Calculated properties

Heusler TiAlRu2 [Fm-3m]
functional: MACE-MPA-0 (machine-learned potential)
remark: without LO-TO splitting
maximum zone-center phonon frequency (no LO-TO splitting): 318 cm⁻¹